Relaxed structures from a DFT study of interstitial O near the interface of amorphous HfO2 on amorphous Al2O3

They can include metastable forms and reference structures, such as a clean host or a free molecule. Learned potentials proposed many of the starting structures, and made any amorphous part.

A periodic cell (Al52Hf40O159), relaxed in HSE06:
251
Lattice="11 0 0 0 11 0 0 0 23.3476" pbc="T T T"
Al 7.776 5.725 0.007
Al 3.286 7.131 0.065
O 0.751 4.51 0.156
Hf 0.035 6.542 0.251
Hf 1.173 9.487 0.348
Hf 4.699 2.305 0.439
O 2.402 0.154 0.528
O 9.669 3.079 0.531
O 3.753 5.431 0.537
O 7.117 7.248 0.637
Hf 8.169 1.843 0.813
Hf 4.49 10.003 0.974
O 10.031 8.224 1.142
Hf 8.046 8.94 1.069
O 1.714 7.579 1.188
O 4.409 7.803 1.362
O 8.58 10.976 1.47
O 7.457 4.969 1.601
O 0.994 1.939 1.678
O 6.299 9.825 1.782
Hf 5.34 5.814 1.881
O 4.384 1.124 1.979
O 5.054 3.74 1.968
O 10.176 5.634 2.014
Hf 0.072 3.769 2.159
O 0.855 9.854 2.346
O 7.04 1.745 2.611
O 3.405 9.921 2.644
Hf 2.342 0.72 2.751
O 1.625 4.411 3.076
Hf 2.874 7.986 3.085
Hf 10.636 8.341 3.143
O 8.423 9.018 3.153
Hf 8.422 5.25 3.341
O 3.878 6.261 3.333
Hf 7.384 10.879 3.364
O 9.536 3.475 3.535
O 6.581 6.441 3.51
Hf 5.296 2.621 3.676
O 1.149 7.206 3.728
O 3.487 1.812 4.13
O 9.404 6.953 4.181
O 7.087 3.946 4.342
O 1.262 0.846 4.445
O 8.961 0.552 4.478
O 4.517 4.218 4.62
Hf 2.613 5.133 4.628
Hf 7.458 7.919 4.737
O 6.351 9.731 4.711
O 3.227 8.517 4.957
O 10.742 9.153 4.973
Hf 8.389 2.493 5.061
O 6.457 1.545 5.157
Hf 10.765 0.099 5.484
O 1.905 3.494 5.584
Hf 5.717 5.542 5.654
O 7.748 6.025 5.748
O 5.765 7.572 5.875
Hf 4.647 9.269 6.023
O 4.18 0.25 6.085
Hf 2.628 1.61 6.096
O 10.065 5.078 6.135
O 1.331 6.038 6.054
Hf 10.536 7.17 6.077
O 10.277 2.062 6.183
O 8.563 8.597 6.225
O 3.814 5.856 6.471
O 1.409 0.009 6.823
O 8.112 3.164 6.916
O 4.349 2.799 7.007
Hf 0.642 4.117 7.028
Hf 5.649 1.224 7.198
O 0.916 8.2 7.309
O 9.902 10.613 7.409
O 7.729 0.81 7.519
O 6.282 4.994 7.527
Hf 8.433 5.101 7.485
Hf 7.928 9.824 7.589
Hf 2.549 6.95 7.658
O 5.887 10.1 7.679
O 1.603 2.408 7.835
O 3.707 8.681 7.838
O 9.595 6.919 7.851
Hf 9.428 1.789 8.09
O 10.075 3.794 8.424
O 1.516 5.319 8.402
Hf 0.645 9.931 8.364
Hf 4.886 4.017 8.63
O 3.879 0.767 8.664
O 6.001 2.344 8.936
O 4.136 5.882 9.317
O 10.997 0.797 9.373
O 8.394 9.223 9.375
Hf 4.292 9.908 9.419
O 8.389 5.471 9.535
Hf 2.229 1.64 9.61
O 3.187 3.501 9.68
O 2.13 10.326 9.738
O 2.225 7.295 9.908
Hf 9.43 7.319 9.862
O 10.995 8.675 9.916
O 8.882 2.173 10.002
O 5.801 8.444 10.02
Hf 2.203 5.226 10.289
O 5.862 10.929 10.424
Hf 9.59 4.049 10.53
O 0.787 3.806 10.569
O 5.621 3.968 10.8
Hf 5.61 1.878 10.883
Hf 4.558 7.12 10.874
O 10.514 6.044 11.017
Hf 7.258 9.593 11.072
O 3.722 1.489 11.234
O 3.638 8.933 11.22
Hf 10.206 0.841 11.303
Hf 1.526 8.872 11.338
O 8.378 7.854 11.493
O 1.296 1.452 11.577
O 8.261 0.261 11.769
O 3.213 5.955 12.004
O 6.152 6.471 12.029
O 10.177 2.697 12.118
O 8.25 4.423 12.056
Al 6.519 4.726 12.07
O 0.009 10.114 12.107
Al 0.88 3.175 12.228
Al 2.753 1.211 12.721
O 6.491 2.073 12.699
Al 10.745 6.266 12.77
O 1.114 7.441 12.816
Al 7.494 7.308 12.974
O 6.849 9.073 12.996
O 0.647 4.773 13.107
O 2.146 10.473 13.233
Al 8.135 1.316 13.329
O 2.25 2.91 13.354
O 4.279 0.645 13.614
O 9.072 6.321 13.567
Al 2.738 6.614 13.618
O 9.839 0.726 13.677
O 6.579 4.565 13.864
Al 0.355 10.666 13.876
Al 8.371 4.528 13.98
O 3.538 8.196 13.986
Al 5.647 1.536 14.191
O 8.641 2.795 14.296
Al 3.607 10.028 14.256
O 7.031 0.455 14.52
O 4.379 5.853 14.469
Al 1.519 4.112 14.668
O 6.757 7.294 14.735
Al 6.837 9.688 14.661
O 0.875 1.21 14.876
Al 10.232 2.113 14.908
Al 4.89 7.524 15.002
Al 5.378 4.592 15.135
O 1.954 5.859 15.065
O 10.837 9.636 15.219
O 10.836 3.812 15.346
O 5.178 9.482 15.266
O 5.241 2.767 15.415
O 8.23 9.169 15.62
O 8.43 5.191 15.8
O 3.137 10.883 15.76
Al 8.211 7.295 15.88
Al 2.216 1.393 15.992
O 2.426 3.236 15.959
O 9.982 7.075 16.202
O 9.67 1.21 16.321
Al 10.258 5.196 16.43
Al 9.325 10.412 16.357
Al 0.06 8.449 16.51
O 4.278 7.306 16.66
Al 2.319 6.286 16.802
O 5.843 4.875 16.881
Al 4.321 10.345 17.032
Al 5.544 2.388 17.189
O 1.622 7.926 17.174
Al 7.627 4.698 17.338
O 0.754 5.512 17.331
O 5.407 0.695 17.41
O 7.279 2.87 17.381
O 7.342 7.144 17.461
O 8.034 0 17.6
Al 8.548 1.67 17.567
O 10.341 9.679 17.634
O 2.513 1.595 17.694
Al 2.545 3.422 17.755
Al 5.594 7.611 17.784
O 3.202 5.178 17.905
O 9.615 4.435 17.96
O 5.486 9.32 17.967
O 2.892 10.097 18.162
O 4.42 3.157 18.418
Al 4.907 4.973 18.463
Al 6.774 10.355 18.622
Al 2.113 8.675 18.713
O 1.18 3.553 18.92
Al 0.179 5.036 18.995
O 9.176 2.093 19.13
O 7.618 5.149 19.081
Al 2.61 0.581 19.173
O 5.327 6.584 19.159
Al 10.689 10.383 19.223
Al 7.968 7.032 19.257
O 0.791 0.707 19.45
O 7.569 8.928 19.436
O 9.672 6.974 19.534
Al 8.832 3.877 19.588
O 0.681 9.01 19.701
O 4.279 0.104 19.947
O 3.056 7.846 19.924
O 1.064 6.254 19.975
O 6.818 0.481 20.102
Al 0.939 2.345 20.191
O 2.683 2.014 20.302
O 5.338 4.448 20.271
Al 3.956 3.196 20.39
O 9.483 10.794 20.411
Al 8.348 1.314 20.531
O 10.303 4.21 20.545
Al 10.978 7.58 20.464
O 3.237 10.421 20.725
Al 2.644 6.276 20.773
O 7.87 3.07 20.871
Al 5.729 6.106 20.967
O 7.219 7.062 20.976
O 2.971 4.529 21.126
Al 7.195 8.803 21.139
Al 3.946 8.756 21.203
Al 5.44 0.4 21.265
O 5.581 9.45 21.443
O 5.079 2.293 21.451
Al 6.405 3.519 21.639
O 4.328 6.967 21.737
O 0.456 2.403 21.923
O 0.065 8.087 22.182
Al 9.528 10.629 22.15
O 8.5 1.04 22.316
Al 10.37 3.865 22.363
O 6.423 5.126 22.385
O 1.936 6.343 22.434
O 8.316 9.349 22.415
O 9.433 5.528 22.725
O 3.112 8.922 22.841
Al 2.501 4.557 22.902
O 0.06 10.941 22.909
O 5.168 0.405 23.016
O 2.826 2.799 23.232
Al 1.345 1.551 23.282
O 6.633 2.743 23.301

A periodic cell (Al52Hf40O159, charge -2), relaxed in HSE06:
251
Lattice="11 0 0 0 11 0 0 0 23.3476" pbc="T T T"
Al 0.902 1.109 0.044
O 0.766 4.739 0.155
Al 7.564 5.397 0.218
O 5.409 8.65 0.227
Hf 4.825 2.321 0.368
Hf 10.512 6.615 0.429
O 9.78 2.938 0.614
O 3.946 5.9 0.622
O 2.211 10.954 0.592
Hf 8.166 1.763 0.853
O 6.722 6.769 1.015
Hf 7.307 8.795 1.109
Hf 4.312 10.187 1.084
O 3.091 8.47 1.22
O 9.182 7.854 1.268
O 8.288 10.839 1.449
O 0.669 8.053 1.47
O 1.012 1.956 1.613
O 7.554 4.607 1.8
O 4.14 1.234 1.854
O 5.045 3.716 1.889
O 10.121 5.51 2.135
Hf 0.084 3.743 2.219
Hf 5.234 5.689 2.192
O 5.946 9.914 2.311
O 6.888 1.726 2.528
Hf 2.297 0.842 2.859
Hf 10.334 8.574 3.042
O 3.341 10.162 3.041
O 1.672 4.462 3.06
O 3.655 6.654 3.234
O 8.176 9.055 3.222
O 0.622 10.252 3.196
Hf 2.505 8.332 3.28
Hf 8.441 5.212 3.468
Hf 7.264 10.919 3.51
O 9.575 3.411 3.604
Hf 5.385 2.696 3.664
O 6.573 6.414 3.653
O 0.854 7.407 3.955
O 9.328 7.022 4.123
O 3.638 1.919 4.179
O 4.608 4.561 4.233
O 9.024 0.597 4.359
O 1.304 1.351 4.524
O 7.064 3.883 4.455
Hf 2.646 5.295 4.57
Hf 7.505 7.917 4.841
O 6.51 1.471 5.051
Hf 8.473 2.454 5.106
O 10.414 9.14 5.072
Hf 10.888 0.087 5.205
O 3.167 8.499 5.175
O 6.646 9.819 5.237
O 2.092 3.647 5.61
Hf 5.776 5.543 5.676
O 7.808 5.953 5.722
Hf 10.628 7.227 5.911
O 5.751 7.557 5.881
O 10.128 5.029 5.97
O 1.396 6.079 6.042
O 4.215 0.269 6.104
Hf 2.682 1.697 6.076
O 10.299 2.02 6.135
Hf 4.672 9.287 6.129
O 3.867 5.815 6.466
O 8.561 8.298 6.468
O 1.446 0.002 6.654
O 4.528 2.907 6.88
O 8.167 3.18 6.942
Hf 0.705 4.186 6.966
Hf 5.7 1.25 7.172
O 0.992 8.258 7.232
O 9.908 10.625 7.332
O 7.763 0.852 7.373
Hf 8.555 5.111 7.445
Hf 7.927 9.841 7.444
O 6.38 5.069 7.573
Hf 2.587 6.993 7.608
O 1.655 2.433 7.783
O 9.889 6.742 7.844
O 5.878 10.171 7.81
O 3.771 8.693 7.9
Hf 9.489 1.767 8.017
Hf 0.667 9.986 8.229
O 10.165 3.801 8.369
O 1.607 5.341 8.36
Hf 4.971 4.077 8.595
O 3.914 0.864 8.659
O 6.047 2.366 8.906
O 0.049 0.837 9.309
O 4.19 5.919 9.312
O 8.382 9.214 9.261
Hf 4.328 9.99 9.44
O 8.434 5.486 9.494
Hf 2.24 1.695 9.592
O 3.263 3.525 9.633
O 2.152 10.372 9.668
Hf 9.498 7.335 9.755
O 0.021 8.73 9.819
O 8.933 2.187 9.938
O 2.243 7.313 9.878
O 5.816 8.494 10.035
Hf 2.258 5.245 10.245
O 0.867 3.795 10.529
Hf 9.636 4.063 10.46
O 5.88 10.968 10.485
Hf 5.595 1.922 10.839
O 5.673 4.011 10.758
Hf 4.576 7.167 10.858
O 10.575 6.059 10.95
Hf 7.322 9.6 11
Hf 10.241 0.865 11.241
O 3.716 1.518 11.235
O 3.632 8.974 11.201
Hf 1.528 8.893 11.251
O 8.441 7.867 11.428
O 1.306 1.459 11.562
O 8.315 0.275 11.71
O 8.306 4.45 11.998
Al 6.583 4.777 12.008
O 3.239 5.972 11.976
O 6.192 6.515 11.982
O 10.2 2.724 12.053
O 0.023 10.124 12.06
Al 0.899 3.194 12.204
O 6.515 2.079 12.634
Al 2.755 1.22 12.72
Al 10.775 6.28 12.708
O 1.136 7.461 12.768
Al 7.551 7.338 12.92
O 6.927 9.092 12.952
O 0.658 4.784 13.084
O 2.14 10.507 13.236
Al 8.166 1.332 13.265
O 2.247 2.911 13.347
O 9.111 6.338 13.523
O 4.278 0.649 13.617
O 9.871 0.761 13.625
Al 2.751 6.63 13.586
O 6.637 4.628 13.798
Al 0.356 10.686 13.843
Al 8.418 4.552 13.932
O 3.539 8.216 13.958
Al 5.676 1.536 14.124
O 8.667 2.815 14.239
Al 3.598 10.04 14.254
O 4.409 5.889 14.425
O 7.065 0.461 14.451
Al 6.862 9.698 14.62
Al 1.537 4.103 14.669
O 6.784 7.316 14.698
O 0.862 1.208 14.9
Al 10.232 2.12 14.902
O 1.979 5.859 15.038
Al 4.908 7.554 14.966
Al 5.435 4.638 15.074
O 5.2 9.483 15.225
O 10.803 9.657 15.184
O 5.303 2.821 15.273
O 10.847 3.822 15.34
O 8.229 9.18 15.621
O 8.463 5.189 15.784
O 3.089 10.831 15.773
Al 8.206 7.304 15.867
Al 2.2 1.377 16.027
O 2.422 3.213 15.958
O 9.969 7.107 16.188
O 9.613 1.206 16.287
Al 10.261 5.196 16.432
Al 9.328 10.414 16.358
Al 0.048 8.478 16.465
O 4.278 7.364 16.622
O 5.889 4.934 16.804
Al 2.33 6.314 16.772
Al 5.561 2.375 17.025
Al 4.326 10.334 17.029
O 1.628 7.989 17.085
O 5.37 0.7 17.181
O 7.297 2.839 17.31
Al 7.623 4.652 17.305
O 0.735 5.619 17.315
O 7.363 7.136 17.454
Al 8.517 1.621 17.574
O 10.415 9.747 17.639
O 8.039 10.941 17.622
O 2.432 1.598 17.733
Al 2.606 3.414 17.779
Al 5.595 7.575 17.764
O 3.181 5.211 17.867
O 9.652 4.398 17.962
O 5.517 9.313 18.027
O 4.45 3.163 18.095
O 2.905 10.179 18.218
Al 4.857 4.875 18.419
Al 2.037 8.755 18.614
Al 6.895 10.218 18.728
O 1.167 3.624 18.882
Al 0.23 5.147 18.984
O 9.227 1.988 19.121
O 7.625 5.041 19.07
O 5.368 6.478 19.079
Al 8 6.916 19.224
Al 2.646 0.718 19.261
Al 10.698 10.448 19.285
O 7.771 8.825 19.444
O 9.733 6.741 19.46
O 0.828 0.744 19.63
Al 8.917 3.796 19.572
O 3.111 8.007 19.744
O 0.652 9.018 19.723
O 6.8 0.526 20.023
O 1.114 6.373 20.008
O 2.671 2.251 20.31
Al 0.881 2.493 20.258
O 5.129 4.37 20.29
Al 10.904 7.565 20.431
O 3.84 10.948 20.369
O 9.458 10.683 20.496
Al 8.367 1.238 20.561
O 10.412 4.021 20.62
Al 4.017 9.175 20.722
O 7.896 2.996 20.808
Al 2.687 6.603 20.849
Al 5.731 6.017 20.874
O 7.235 6.956 20.904
O 5.693 9.52 20.996
Al 3.696 3.395 21.098
Al 7.186 8.676 21.11
Al 5.361 0.4 21.191
O 2.759 4.895 21.259
O 5.088 2.237 21.454
Al 6.412 3.445 21.516
O 4.424 7.003 21.525
O 0.521 2.286 22.075
O 10.78 8.003 22.147
O 6.392 5.019 22.295
O 3.191 9.181 22.256
Al 9.377 10.404 22.266
O 8.538 0.959 22.353
Al 10.465 3.811 22.486
O 8.079 9.22 22.519
O 2.103 6.936 22.609
O 9.222 5.33 22.839
O 5.21 0.361 23.005
O 3.324 3.367 22.98
O 10.961 10.607 23
Al 2.561 5.068 23.059
O 6.756 2.734 23.235
Al 3.957 7.566 23.178
Hf 1.446 9.058 23.234

A periodic cell (Al52Hf40O159, charge -2), relaxed in HSE06:
251
Lattice="11 0 0 0 11 0 0 0 23.3476" pbc="T T T"
Al 7.65 4.686 0.049
Al 4.377 7.519 0.002
O 2.343 10.843 0.104
O 0.72 4.411 0.269
Hf 4.929 2.467 0.359
Hf 10.519 6.476 0.471
O 9.679 2.788 0.636
O 3.832 5.888 0.616
Hf 8.149 1.515 0.711
O 5.909 7.376 1.008
Hf 4.273 10.357 0.975
O 3.164 8.463 1.073
Hf 7.441 8.828 1.173
O 9.139 7.775 1.316
O 8.327 10.722 1.534
O 1.026 1.81 1.559
O 0.602 8.213 1.579
O 3.951 1.342 1.651
O 7.4 5.179 1.699
O 5.117 3.787 1.903
O 10.138 5.44 2.149
O 5.914 9.918 2.126
Hf 0.076 3.625 2.194
Hf 5.177 5.788 2.212
O 6.766 1.677 2.412
O 3.22 10.22 2.832
Hf 2.288 0.941 2.933
O 1.624 4.345 3.108
Hf 2.436 8.349 3.137
Hf 10.3 8.635 3.104
O 3.542 6.655 3.212
O 8.12 9.052 3.252
O 0.546 10.349 3.296
Hf 8.413 5.287 3.451
Hf 7.182 10.931 3.493
O 9.488 3.432 3.563
Hf 5.413 2.758 3.677
O 6.5 6.478 3.681
O 0.827 7.437 3.971
O 9.285 7.041 4.149
O 3.672 1.932 4.164
O 4.565 4.598 4.26
O 8.954 0.594 4.359
O 7.06 3.921 4.376
O 1.299 1.422 4.593
Hf 2.589 5.314 4.574
Hf 7.412 7.948 4.87
O 6.507 1.507 5.018
O 3.154 8.664 4.99
O 6.407 9.807 5.039
Hf 8.456 2.472 5.092
O 10.376 9.153 5.136
Hf 10.866 0.111 5.223
O 2.113 3.676 5.664
Hf 5.703 5.584 5.73
O 7.75 5.977 5.733
Hf 10.613 7.236 5.926
O 10.092 5.046 5.989
O 5.697 7.582 5.959
O 4.203 0.32 6.11
Hf 2.678 1.727 6.14
O 10.261 2.034 6.125
O 1.347 6.089 6.058
Hf 4.597 9.322 6.081
O 3.79 5.91 6.429
O 8.425 8.4 6.484
O 1.424 0.014 6.673
O 4.537 2.938 6.938
O 8.127 3.203 6.93
Hf 0.68 4.202 6.982
Hf 5.679 1.264 7.223
O 0.974 8.268 7.245
O 7.742 0.872 7.374
O 9.889 10.652 7.38
Hf 8.513 5.131 7.45
O 6.332 5.076 7.602
Hf 7.92 9.876 7.578
Hf 2.544 7.008 7.659
O 1.613 2.446 7.805
O 9.807 6.811 7.83
O 5.865 10.188 7.796
O 3.711 8.725 7.879
Hf 9.472 1.784 8.024
Hf 0.654 10.003 8.258
O 10.136 3.812 8.367
O 1.552 5.357 8.39
O 3.854 0.859 8.627
Hf 5.005 4.033 8.704
O 6.029 2.298 8.999
O 0.034 0.851 9.333
O 4.191 5.892 9.336
O 8.421 9.258 9.355
Hf 4.297 10 9.432
O 8.428 5.494 9.501
Hf 2.212 1.704 9.623
O 3.244 3.528 9.642
O 2.131 10.387 9.695
Hf 9.498 7.337 9.786
O 0.039 8.708 9.831
O 8.916 2.192 9.942
O 2.281 7.319 9.889
O 5.803 8.494 10.012
Hf 2.254 5.239 10.264
O 0.87 3.774 10.529
Hf 9.64 4.064 10.462
O 5.843 10.946 10.5
O 5.677 3.967 10.815
O 10.588 6.05 10.949
Hf 4.55 7.184 10.852
Hf 5.624 1.878 10.996
Hf 7.288 9.596 11.046
O 3.627 8.995 11.211
Hf 10.195 0.88 11.271
O 3.713 1.512 11.252
Hf 1.517 8.928 11.291
O 8.431 7.851 11.442
O 1.289 1.454 11.583
O 8.256 0.298 11.727
O 8.314 4.445 11.986
Al 6.599 4.802 12.008
O 3.234 5.961 11.981
O 6.181 6.527 11.959
O 10.193 2.746 12.055
O 10.972 10.122 12.054
Al 0.892 3.192 12.214
Al 2.747 1.219 12.739
Al 10.786 6.278 12.711
O 6.448 2.003 12.804
O 1.135 7.461 12.768
Al 7.546 7.31 12.933
O 6.919 9.061 12.968
O 0.668 4.785 13.087
O 2.1 10.474 13.183
Al 8.105 1.319 13.329
O 2.236 2.904 13.357
O 9.129 6.334 13.521
O 9.862 0.781 13.608
Al 2.749 6.61 13.591
O 4.219 0.625 13.679
O 6.7 4.733 13.783
Al 0.325 10.681 13.841
Al 8.456 4.553 13.932
O 3.505 8.202 13.961
Al 3.523 10.007 14.235
O 8.665 2.818 14.262
Al 5.611 1.378 14.442
O 4.42 5.925 14.405
O 7.119 0.368 14.508
Al 1.555 4.07 14.684
O 6.789 7.334 14.723
Al 6.877 9.618 14.651
O 0.852 1.186 14.92
Al 10.225 2.109 14.919
Al 5.489 4.716 15.033
O 1.999 5.828 15.049
Al 4.897 7.574 14.968
O 10.792 9.63 15.149
O 5.301 2.97 15.177
O 5.173 9.473 15.188
O 10.861 3.815 15.349
O 8.237 9.127 15.663
O 8.493 5.209 15.781
O 2.976 10.707 15.779
Al 8.248 7.264 15.885
O 2.416 3.155 15.971
Al 2.194 1.316 16.065
O 10.022 7.108 16.193
O 9.573 1.178 16.285
Al 10.299 5.204 16.438
Al 9.277 10.393 16.381
O 5.297 0.855 16.453
Al 0.099 8.498 16.457
O 4.34 7.366 16.636
O 5.94 4.9 16.796
Al 2.343 6.324 16.773
Al 5.575 2.513 16.891
Al 4.428 10.359 16.867
O 1.715 8.035 17.047
O 7.306 2.826 17.308
Al 7.69 4.644 17.327
O 0.756 5.654 17.342
O 7.425 7.073 17.485
Al 8.496 1.587 17.591
O 10.429 9.771 17.598
O 7.994 10.924 17.681
O 2.482 1.572 17.773
Al 2.635 3.386 17.772
O 3.214 5.185 17.814
Al 5.634 7.632 17.787
O 5.69 9.406 17.841
O 9.637 4.384 17.93
O 4.496 3.131 18.082
O 3.172 10.259 18.256
Al 4.877 4.882 18.355
Al 2.293 8.794 18.553
O 1.204 3.657 18.87
Al 6.954 10.118 18.886
Al 0.29 5.216 19.026
O 5.464 6.448 19.044
O 9.274 1.964 19.11
O 7.664 4.965 19.135
Al 8.107 6.857 19.222
Al 10.817 10.45 19.211
Al 2.75 0.71 19.349
O 7.977 8.753 19.447
O 9.854 6.657 19.46
O 3.457 7.971 19.524
O 0.805 9.029 19.547
O 0.918 0.746 19.628
Al 9.002 3.75 19.569
O 6.841 0.607 20.021
O 1.209 6.455 20.016
Al 0.911 2.497 20.225
O 5.085 4.391 20.224
O 2.723 2.317 20.327
Al 10.991 7.666 20.36
O 9.562 10.633 20.42
Al 8.462 1.171 20.558
O 10.495 3.96 20.611
O 5.841 9.509 20.565
O 3.823 10.912 20.653
Al 5.766 6.039 20.809
Al 2.784 6.799 20.785
O 7.99 2.957 20.86
O 7.299 6.913 20.877
Al 4.109 9.072 20.971
Al 7.247 8.616 21.064
Al 5.443 0.428 21.238
Al 3.663 3.513 21.158
Al 6.403 3.503 21.222
O 2.783 5.085 21.36
O 5.14 2.306 21.486
O 4.519 7.021 21.583
O 2.493 8.446 21.647
O 0.504 2.178 22.028
O 10.556 8.312 21.981
Al 9.549 10.078 22.135
O 6.405 4.999 22.183
O 8.579 0.735 22.299
Al 10.477 3.648 22.491
O 8.004 9.172 22.536
O 4.767 9.184 22.74
O 9.29 5.112 22.815
O 3.349 3.411 22.977
O 5.595 0.548 23.086
Al 2.417 5.095 23.136
O 1.375 6.679 23.079
O 10.929 10.562 23.109
Hf 1.393 8.958 23.194
Al 0.967 0.997 23.297
O 6.971 2.989 23.329
